DFT results

1. Sc4Co5RhSn4 (space group Pm): DFT-r2SCAN average distance from Rh to its 11 nearest neighbors 2.805 angstrom, average distance from Co to its 11 nearest neighbors 2.763 angstrom